Compound	Space group	System	Functional	Remark	Result
elemental silicon (Si)	-	Nb in an interstitial position, spin-1/2 defect with charge 0 in a roughly C_3v configuration	DD-PBE0 on HSE06 geometries	sensitive to the k-mesh	sum of Nb atomic spin populations 0.34 electrons; sum of Si atomic spin populations 0.66 electrons
alpha-quartz SiO2	P3221	Nb on Si's site, charge -1, spin 1, about C2 symmetry	DD-PBE0 on HSE06 geometries	-	sum of Nb atomic spin populations 1.58 electrons; sum of O atomic spin populations 0.40 electrons; sum of Si atomic spin populations 0.02 electrons